First-principles data

At the optB88-vdW//rev-vdW-DF2 level, the reaction Hf(CH3)2Cp2* → Hf(cyclo[CCHCHCHCH])(CH3)2(Cp)* + H* on Hf/N-terminated HfN(100) (remark: the same calculation in rev-vdW-DF2 missed its lab check; an adsorbed state has a lower form, perhaps behind a barrier; the saddle has no imaginary mode on a rigid slab) shows a forward activation barrier from the adsorbed reactant of 0.63 eV.

At the RPBE//rev-vdW-DF2 level, the reaction RuCp2* → Ru(cyclo[CCHCHCHCH])(Cp)* + H* on Ru(10-15) precovered with 8.9 NH per nm² (supercell area of 1.69 nm²) (remark: the reactant is unbound in this method, so this means little) shows a forward activation barrier from the adsorbed reactant of 0.96 eV.

According to r2SCAN+rVV10//rev-vdW-DF2, COH* dissociation to CO* + H* over Si-terminated HfSi(210) (lattice constants b < c < a) (remark: the same calculation in rev-vdW-DF2 missed its lab check) has a forward activation barrier from the adsorbed reactant of 0.68 eV.

According to rev-vdW-DF2, the reaction OH* → H* + O* on Al/Rh-terminated RhAl(110) precovered with 5.9 Al(CH3) per nm² (supercell area of 1.01 nm²) (remark: this method missed its lab check on clean surfaces' barriers; the surface itself rearranges; the layer rearranges into a higher form than its reference, and a lower one may exist; only an estimate, as no saddle converged) has a forward activation barrier from the adsorbed reactant of 1.63 eV.

According to RPBE//rev-vdW-DF2, the reaction Ti(CH3)Cl3* → TiCl3* + CH3* on Al-terminated γ-TiAl(110) precovered with 17.5 Al per nm² (1.37 nm² cell) (remark: the path may rise further; only an estimate, as no saddle converged; the reactant is unbound in this method, so this means little) has a forward activation barrier from the adsorbed reactant of 0.15 eV.

At the RPBE//rev-vdW-DF2 level, the reaction Rh(hfac)(CO)2* → Rh(CF3C(O)CC(CF3)O)(CO)2* + H* on Rh(111) precovered with 2.5 CH3 per nm² (1.57 nm² cell, hfac: hexafluoroacetylacetonate) (remark: the search may have missed a lower arrangement of the layer) shows a forward activation barrier from the adsorbed reactant of 1.09 eV, an apparent activation barrier, referenced to the gas-phase reactant of 0.66 eV and a transition-state destabilisation relative to the clean surface, both energies referenced to the gas (positive = less stable) of -0.22 eV.

At the RPBE//rev-vdW-DF2 level, the reaction MoCp2* → Mo(Cp)* + (Cp)* on Si-terminated Mo5Si3(110) (remark: the barrier may be far too high, as the path may not begin at the reactant's lowest pose; the saddle is mainly another motion than the bond's breaking) shows a forward activation barrier from the adsorbed reactant of 1.25 eV.

At the rev-vdW-DF2 level, the dissociation of adsorbed CH₃CH(CH₃)OH into adsorbed CH₃CH(CH₃)O and H on Br-precovered Mo(110) (5.3 Br atoms per nm²) (supercell area of 1.12 nm²) (remark: this method missed its lab check on clean surfaces' barriers; the layer rearranges into a higher form than its reference, and a lower one may exist) shows a forward activation barrier from the adsorbed reactant of 0.45 eV.

At the r2SCAN+rVV10//rev-vdW-DF2 level, SiIOC(CH₃)(CHC(CH₃)(O))(ads) → acac(ads) + SiI(ads) on NiSi(010) with Ni/Si termination (axes b < a < c) (acac: acetylacetonate) (remark: the same calculation in rev-vdW-DF2 missed its lab check) shows a forward activation barrier from the adsorbed reactant of 0.05 eV.

At the optB88-vdW//rev-vdW-DF2 level, the dissociation of adsorbed SiH₃CH₃ into adsorbed CH₃ and SiH₃ on the Si-terminated CoSi₂(111) surface precovered with 16.1 silicon atoms per nm² (supercell area of 1.12 nm²) (remark: the same calculation in rev-vdW-DF2 missed its lab check on clean surfaces' barriers) shows a forward activation barrier from the adsorbed reactant of 1.59 eV, a reverse activation energy relative to the separately adsorbed products of 2.57 eV, an apparent activation barrier, referenced to the gas-phase reactant of 1.27 eV and a transition-state destabilisation relative to the clean surface, both energies referenced to the gas (positive = less stable) of -0.19 eV.

At the optB88-vdW//rev-vdW-DF2 level, the fragmentation of surface-bound AlH(CH₃)₂ into AlH(CH₃) and CH₃ adsorbates on Al-terminated Al₃Ti(110) after preadsorption of 8.6 × 10¹⁴ Br atoms/cm² (supercell area of 1.4 nm²) (remark: the same calculation in rev-vdW-DF2 missed its lab check on clean surfaces' barriers; the surface itself rearranges; the layer rearranges into a lower form than its reference; an adsorbed state may be short-lived; the layer has a lower arrangement that the search missed; the barrier may be far too high, as the path may not begin at the reactant's lowest pose; counts from the reactant's rearranged layer; may include a further rebuilding of the surface; only an estimate, as no saddle converged) shows a forward activation barrier from the adsorbed reactant of 1.45 eV.

At the rev-vdW-DF2 level, the surface reaction Al(C₂H₅)F₂_ads → AlF₂_ads + C₂H₅_ads at the Al/Ru-terminated (110) surface of RuAl (remark: this method missed its lab check) shows a forward activation barrier from the adsorbed reactant of 0.05 eV and an apparent activation barrier, referenced to the gas-phase reactant of -1.79 eV.

According to rev-vdW-DF2, the reaction IrCp(CO)2* → Ir(cyclo[CCHCHCHCH])(CO)2* + H* on Ir(211) precovered with 7.7 CO per nm² (supercell area of 1.82 nm²) (remark: this method missed its lab check on clean surfaces' barriers; an adsorbate's ring lies on the surface, and has nearly left its metal; an adsorbed state may be short-lived) has a forward activation barrier from the adsorbed reactant of 0.90 eV.

According to r2SCAN+rVV10//rev-vdW-DF2, MoO₂Cl₂* → MoOCl₂* + O* on Si-terminated Mo₃Si(110) with 8.9 Si/nm² preadsorbed (supercell area of 1.35 nm²) (remark: the same calculation in rev-vdW-DF2 missed its lab check on clean surfaces' barriers; an adsorbed state may be short-lived) has a forward activation barrier from the adsorbed reactant of 0.54 eV.

According to optB88-vdW//rev-vdW-DF2, surface reaction CH₃CH* → CH₃* + CH* over Al-terminated D0_23-ZrAl₃(110) (remark: the same calculation in rev-vdW-DF2 missed its lab check) has a forward activation barrier from the adsorbed reactant of 1.82 eV.

According to rev-vdW-DF2, the reaction Al(N(CH3)2)2(EtCp)* → Al(N(CH3)2)(EtCp)* + N(CH3)2* on Al-terminated Ni2Al3(10-11) (remark: this method missed its lab check; an adsorbate's ring lies on the surface, and has nearly left its metal; the barrier may be far too high, as the path may not begin at the reactant's lowest pose) has a forward activation barrier from the adsorbed reactant of 0.85 eV.

According to RPBE//rev-vdW-DF2, the dissociation of adsorbed AlI₃ into adsorbed AlI₂ and I on the Br-covered, Al-terminated Al₃Ta(110) surface (7.2 Br nm⁻²) (supercell area of 1.4 nm²) (remark: the surface itself rearranges; the layer rearranges into a lower form than its reference; an adsorbed state may be short-lived; the layer has a lower arrangement that the search missed; counts from the reactant's rearranged layer; may include a further rebuilding of the surface) has a forward activation barrier from the adsorbed reactant of 0.98 eV.

According to RPBE//rev-vdW-DF2, the reaction Ti(N(CH3)2)3(Cp)* → Ti(cyclo[CCHCHCHCH])(N(CH3)2)3* + H* on Si-terminated C54-TiSi2(111) precovered with 7.7 CH3 per nm² (1.82 nm² cell) (remark: the surface itself rearranges; an adsorbed state may be short-lived; the barrier may be too high, as the path starts above the reactants' lowest state; the layer rearranges into a higher form than its reference, and a lower one may exist; the reactant is unbound in this method, so this means little) has a forward activation barrier from the adsorbed reactant of 5.27 eV.

According to optB88-vdW//rev-vdW-DF2, the reaction SiH3N(CH3)2* → N(CH3)2* + SiH3* on Si-terminated MnP-type RhSi(011) (axes b < a < c) precovered with 3.8 CH2CHCH2 per nm² (supercell area of 1.58 nm²) (remark: the same calculation in rev-vdW-DF2 missed its lab check on clean surfaces' barriers; the layer rearranges into a higher form than its reference, and a lower one may exist; an adsorbed state may be short-lived; it may split as it lands; the layer has a lower arrangement that the search missed; only an estimate, as no saddle converged) has a forward activation barrier from the adsorbed reactant of 0.24 eV.

According to RPBE//rev-vdW-DF2, dissociation of adsorbed W(CH₃)₆ into W(CH₂)(CH₃)₅* and H* on Si-terminated WSi₂(112) (tetragonal phase) bearing 3.2 N(CH₃)₂ per nm² (supercell area of 1.24 nm²) (remark: the reactant is unbound in this method, so this means little) has a forward activation barrier from the adsorbed reactant of 1.54 eV.

At the rev-vdW-DF2 level, the reaction PH* → H* + P* on Cu(111) (remark: this method missed its lab check) shows a forward activation barrier from the adsorbed reactant of 0.41 eV.

At the RPBE//rev-vdW-DF2 level, decomposition of adsorbed SiBr₂CH₃ to adsorbed CH₃ and adsorbed SiBr₂ on the W(110) surface (remark: the barrier may be far too high, as the path may not begin at the reactant's lowest pose; only an estimate, as no saddle converged; a reactant or product has no intact minimum; further bonds break past the saddle) shows a forward activation barrier from the adsorbed reactant of 1.86 eV.

At the optB88-vdW//rev-vdW-DF2 level, the Cl-transfer step from adsorbed AlCl₃ to the Ni(111) surface, AlCl₃* → AlCl₂* + Cl* (remark: the same calculation in rev-vdW-DF2 missed its lab check; it probably has a faster way to split; DFT didn't follow the whole path) shows a forward activation barrier from the adsorbed reactant of 0.03 eV and an apparent activation barrier, referenced to the gas-phase reactant of -1.82 eV.

According to r2SCAN+rVV10//rev-vdW-DF2, the fragmentation of surface-bound SiH₃CH₃ into CH₃ and SiH₃ adsorbates on Si-terminated NbSi₂(10-12) after preadsorption of 5.2 × 10¹⁴ I atoms/cm² (supercell area of 1.53 nm²) (remark: the same calculation in rev-vdW-DF2 missed its lab check on clean surfaces' barriers; the surface itself rearranges; an adsorbed state may be short-lived; the layer rearranges into a higher form than its reference, and a lower one may exist; a lower path, on which other bonds change too, may exist) has a forward activation barrier from the adsorbed reactant of 1.93 eV.